DFT results

Compound  Case  Functional  Remark  Result
gaseous SiHF2⁻  singlet, anion of: difluorosilyl radical  ωB97X-D3(BJ)  -  zero point energy (ZPE) 0.315 eV
gaseous Mo(NMe2)  name: (dimethylamido)molybdenum  ωB97X-D3(BJ)  -  zero point energy (ZPE) 2.198 eV
gaseous VF3⁺  doublet, cation of: vanadium trifluoride  ωB97X-D3(BJ)  -  zero point energy (ZPE) 0.197 eV
gaseous NEtMe⁺  singlet, rearranged, cation of: ethylmethylaminyl radical  ωB97X-D3(BJ)  -  zero point energy (ZPE) 3.031 eV
gaseous SnCl2(NEt2)⁻  singlet, anion of: dichloro(diethylamido)tin  ωB97X-D3(BJ)  -  zero point energy (ZPE) 3.824 eV
gaseous HfCpH  name: (cyclopentadienyl)hydridohafnium  ωB97X-D3(BJ)  a ground state's spin is unsure; a structure keeps a stray imaginary mode  zero point energy (ZPE) 2.412 eV
gaseous GaCl3(CO)⁺  doublet, cation of: carbonyltrichlorogallium  ωB97X-D3(BJ)  -  zero point energy (ZPE) 0.309 eV; ω_min (harmonic) 61 cm^-1; highest normal-mode frequency (harmonic) 2377 cm^-1
gaseous HfHF2  name: difluorohydridohafnium  ωB97X-D3(BJ)  -  zero point energy (ZPE) 0.225 eV
gaseous IrCp  name: (cyclopentadienyl)iridium  ωB97X-D3(BJ)  -  zero point energy (ZPE) 2.255 eV
gaseous FeH(CO)⁻  triplet, anion of: carbonylhydridoiron  ωB97X-D3(BJ)  -  zero point energy (ZPE) 0.349 eV; ω_min (harmonic) 262 cm^-1; highest normal-mode frequency (harmonic) 1876 cm^-1
gaseous La(SMe)3⁻  doublet, anion of: tris(methanethiolato)lanthanum  ωB97X-D3(BJ)  -  zero point energy (ZPE) 3.158 eV
gaseous ZnMe(OiPr)  name: isopropoxo(methyl)zinc  ωB97X-D3(BJ)  -  zero point energy (ZPE) 3.643 eV
gaseous AlMe3(py)⁻  doublet, anion of: trimethyl(pyridine)aluminium  ωB97X-D3(BJ)  -  zero point energy (ZPE) 5.268 eV
gaseous HfCpCl2⁻  singlet, anion of: dichloro(cyclopentadienyl)hafnium  ωB97X-D3(BJ)  a ground state's spin is unsure  zero point energy (ZPE) 2.301 eV
gaseous ZrBr3⁻  triplet, anion of: zirconium tribromide  ωB97X-D3(BJ)  a ground state's spin is unsure  zero point energy (ZPE) 0.049 eV
gaseous Al(OAc)3⁻  doublet, rearranged, anion of: tris(acetato)aluminium  ωB97X-D3(BJ)  the ion is at best metastable  zero point energy (ZPE) 4.216 eV
gaseous CdH2⁺  doublet, cation of: cadmium dihydride  ωB97X-D3(BJ)  -  zero point energy (ZPE) 0.159 eV
gaseous HCOOH⁺  doublet, cation of: formic acid  ωB97X-D3(BJ)  -  zero point energy (ZPE) 0.885 eV; ω_min (harmonic) 494 cm^-1; highest normal-mode frequency (harmonic) 3637 cm^-1
gaseous MoCl  name: molybdenum monochloride  ωB97X-D3(BJ)  -  zero point energy (ZPE) 0.024 eV; ω_harm 379 cm^-1
gaseous Mo(NtBu)2Br⁻  singlet, anion of: bromobis(tert-butylimido)molybdenum  ωB97X-D3(BJ)  -  zero point energy (ZPE) 6.903 eV
gaseous C6H5I  name: iodobenzene  ωB97X-D3(BJ)  -  zero point energy (ZPE) 2.477 eV
gaseous SbCl2I⁻  doublet, anion of: dichloroiodoantimony  ωB97X-D3(BJ)  -  zero point energy (ZPE) 0.058 eV
gaseous MoF5Cl  name: chloropentafluoromolybdenum  ωB97X-D3(BJ)  -  zero point energy (ZPE) 0.371 eV; ω_min (harmonic) 102 cm^-1; highest normal-mode frequency (harmonic) 752 cm^-1
gaseous SiClI  name: chloroiodosilylene  ωB97X-D3(BJ)  -  zero point energy (ZPE) 0.065 eV